Simulation summary

When Cs2Eu2AsSb [P4mm] is calculated with SevenNet-0 (machine-learned potential) (remark: doubtful: it relaxed to a cell whose proportions differ from the given one's by over 8%), the G_Hill is 7.77 GPa, the aggregate Young's modulus Y (VRH) is 20.00 GPa, the C11 is 26.63 GPa, the C12 is 13.23 GPa, the C13 is 9.91 GPa and the C33 is 22.65 GPa.

When YNaPb2S4 (yttrium sodium lead sulfide) [P2/m] is calculated with hybrid DFT (HSE06), the volume per atom is 24 Å3/atom.

Experiment gives Fe3Pt (Cu3Au type, Pm-3m) an ordered moment of 2.7 μB (for Fe, 4.2 K, atomically ordered). We ran HSE12s on intermetallic Fe3Pt [P2/m] and found that its near-Fermi-level density of states (DOS, window half-width ≈ 0.2 eV) is 0.269 states/eV per atom, its spin polarization P close to the Fermi level is -26.86 % and its maximum spin magnetic moment on a single atom is 3.277 μ_B.

When GaS (P63/mmc) is measured, a = 3.585, c = 15.5 Å (hP8) and the density is 3.75 g/cm³ (hexagonal). When beta-gallium(II) sulfide is calculated with HSE06+D3, the unit-cell edge length a is 3.583 Å, the c-axis lattice parameter is 15.78 Å, the ρ_calc is 3.854 g cm⁻³, the average nearest-neighbor distance is 2.327 Å, the shortest center-to-vertex distance in the S coordination polyhedron is 2.327 Å and the longest S–neighbour distance in the first coordination sphere is 2.327 Å.

When LiAlSiGeO6 [P2] (+0.5% biaxial strain in the (010) plane) is calculated with hybrid DFT (HSE06), the unit-cell edge length a is 5.333 Å, the lattice constant b is 5.573 Å, the c-axis lattice parameter is 5.371 Å, the ρ_calc is 2.760 g cm⁻³, the average nearest-neighbor distance is 1.697 Å and the shortest center-to-vertex distance in the Li coordination polyhedron is 1.973 Å.

When MgMnW2O8 (magnesium manganese tungsten oxide) [P2] (up-up-down spin configuration) is calculated with B1WC, the maximum spin magnetic moment on a single atom is 4.447 μ_B and the energy difference ΔE with respect to the FM-initialised solution is -6.567 meV per Mn atom.

When BaLi2GeS4 [I-42m] is calculated with hybrid DFT (HSE06), the formation energy is -1.4 eV per atom.

We ran r2SCAN+rVV10 on Ag2Sb2MnSe6 [C2/c] (remark: doubtful: it includes the strain energy of another functional's geometry) and found that its total energy with respect to the C2/m-ordered phase is 6.169 meV per atom.